Calculations on Pt₂VSe₃ in P2₁/m, monoclinic with r2SCAN+rVV10 yield a Pt 5d orbital occupancy per atom of 8.8, a DOS-weighted average of E − EF over occupied Pt 5d states of -3.65 eV, a V 3d orbital occupancy per atom of 3.8, a DOS-weighted average of E − EF over occupied V 3d states of -2.12 eV, a Se 4p orbital occupancy per atom of 4.3 and a DOS-weighted average of E − EF over occupied Se 4p states of -3.79 eV.